Computed values

Y/h-BN free-standing monolayer with a pentagon-heptagon grain boundary, tilt angle 21.8°, homoelemental N-N bonds (one Y atom), at the first-order saddle point of the penetration path by r²SCAN+rVV10 (remark: the highest hop lies on one face, not in the crossing) -> height above the mid-plane of the sheet 2.17 Å, Y Bader charge 0.72 e, μ_Y (Hirshfeld) 0.83 Bohr magnetons, total magnetisation 1 Bohr magnetons, shortest Y–N interatomic distance 2.47 Å, shortest Y–B interatomic distance 2.51 Å
one O atom on free-standing monolayer 1H-MoS2 with one S vacancy in the upper face, where it lands from below by r²SCAN+rVV10 -> height above the sheet's mid-plane -2.94 Å, Bader charge q on the O atom -1.18 e, on-site magnetic moment of O within the PAW radius 0.00 Bohr magnetons, shortest distance between the guest O and the S atoms of the sheet 1.47 Å, maximum atomic displacement Δr$_{max}$ within the membrane 0.16 Å, total magnetization 0.00 Bohr magnetons
Cd adatom on free-standing O-doped 1H-WS$_2$ monolayer (one upper-face S replaced by O), adsorbed from above by r²SCAN+rVV10 (remark: this method missed its lab check) -> height above the mid-plane of the sheet 3.76 Å
one Cs atom on free-standing monolayer 1T-PtSe2 with one Pt vacancy, where it lands from above by r²SCAN+rVV10 (remark: this method missed its lab check) -> height above the mid-plane of the sheet 4.07 Å
V adatom on free-standing O-doped 1H-TaS$_2$ monolayer (one upper-face S replaced by O), at the first-order saddle point of the penetration path by rev-vdW-DF2 -> height above the mid-plane of the sheet -0.17 Å, V Bader charge 1.16 e, μ_V (Hirshfeld) 0.00 Bohr magnetons, total magnetisation 0.0 Bohr magnetons, shortest V–O interatomic distance 1.90 Å, shortest V–S interatomic distance 2.26 Å
one Ca atom on a free-standing trigonal-prismatic (1H) WSe$_2$ monolayer missing two adjacent Se atoms from its upper face, adsorbed from above by r²SCAN+rVV10 (remark: this method missed its lab check) -> height above the mid-plane of the sheet 2.52 Å
Cs adatom on free-standing O-doped 1H-MoTe$_2$ monolayer (one upper-face Te replaced by O), at the first-order saddle point of the penetration path by r²SCAN+rVV10 -> height above the mid-plane of the sheet -1.53 Å, Cs Bader charge 0.61 e, μ_Cs (Hirshfeld) 0.00 Bohr magnetons, total magnetisation 1 Bohr magnetons, shortest Cs–O interatomic distance 2.81 Å, shortest Cs–Te interatomic distance 3.02 Å
one Re atom on a substrate-free 1T-PtS$_2$ single layer with an isolated S vacancy in the upper atomic plane of S, at the first-order saddle point of the penetration path by r²SCAN+rVV10 (remark: the saddle is unconfirmed) -> height above the mid-plane of the sheet -3.31 Å, Re Bader charge 0.52 e, μ_Re (Hirshfeld) 3.50 Bohr magnetons, total magnetisation 3 Bohr magnetons, shortest Re–S interatomic distance 2.12 Å, sheet deformation energy 0.06 eV
single H atom on free-standing 1L h-BN with a 5-7-7-5 Stone–Wales defect, binding site reached from the upper side, the two sides of the relaxed defect differing by r²SCAN+rVV10 (remark: the atom heals the defect) -> height above the sheet's mid-plane 1.19 Å, Bader charge q on the H atom -0.47 e, on-site magnetic moment of H within the PAW radius 0.07 Bohr magnetons, shortest distance between the guest H and the B atoms of the sheet 1.35 Å, maximum atomic displacement Δr$_{max}$ within the membrane 0.55 Å, total magnetization 1 Bohr magnetons
Sc adatom on free-standing O-doped 1H-TaS$_2$ monolayer (one upper-face S replaced by O), adsorbed from above by rev-vdW-DF2 (remark: the same calculation in r2SCAN+rVV10 missed its lab check) -> height above the mid-plane of the sheet 2.42 Å